trigonal GaHKP (P3m1) by r²SCAN => C$_{11}$ 110 GPa, C$_{12}$ 27.9 GPa, C$_{13}$ 20.2 GPa, C$_{33}$ 44.2 GPa, C$_{44}$ 25.8 GPa, C$_{14}$ -14.2 GPa
monoclinic Se$_{3}$Sr (Pc) by r2SCAN+rVV10 => C$_{46}$ 2.9 GPa